First-principles data

With DFT (r2SCAN), we obtain for the (311) facet of TiC (titanium(IV) carbide) [Fm-3m] (15.7 Å slab, cut between atomic planes 0.65 Å apart, with C outermost on one side and Ti on the other, reconstructed in a cell of 5.30 × 6.12 Å at 107°, on the side cut with Ti outermost, for the C atom 1.72 Å below the outermost atom) (remark: may depend on the slab's thickness; r2SCAN probably overstates the clean faces' magnetism) a partial charge from Bader analysis of -1.90 e, a shortest carbon-titanium distance of 2.01 Å and a site-resolved magnetic moment of 0.02 μB.
With rev-vdW-DF2 on r2SCAN+rVV10 geometries, we obtain for one triplet O2 molecule in low-density amorphous form of SiO2 (site of lowest insertion energy in one supercell, nearest atom of the unperturbed glass 3.25 Å from its center, tightest contact O–O 3.19 Å) (remark: not checked against measurements; the glass is a bond-switching model; the search can miss sites where the gas takes an electron or reacts) an energy of solution from the gas phase (negative if energetically favourable) of -0.24 eV.
Calculations on an O atom (bonded to 1 In and 2 Ga; 3.11 Å from the defect) at interstitial H (charge -1; as a hydroxyl; nearest metals Ga at 2.5 Å, Ga at 2.6 Å, Zn at 2.6 Å, In at 2.7 Å and Ga at 2.8 Å) in a-InGaZnO4 cooled at a rate of 270 × 10¹² K/s with LAK on r2SCAN geometries (remark: such values missed their lab check; a learned potential made the glass; it may ionize in a larger cell; metals trap two of the electrons, and in HSE06 such forms are almost never as stable as charge +1; includes a lasting rearrangement of the glass) yield a C_Q (e²qQ/h) of ¹⁷O of 4.22 MHz.
With HSE06-D3//r2SCAN+rVV10, we obtain for InCl3/fluorinated m-HfO2(-111) (18.3 F nm⁻²) (molecular adsorption, coverage 0.76 nm⁻²) (remark: not checked against measurements; partly dissociated, with a bond stretched by over 18%; counts from the monomer, though the vapour can be largely dimers; the surface is metastable, as it has a lower form; a bond of the surface opens) an Ead (negative values indicate attraction to the surface) of -1.27 eV.